DFT results

KAgAlF5 in Pmmm / PBEsol / effective mass of electrons: 0.65 m0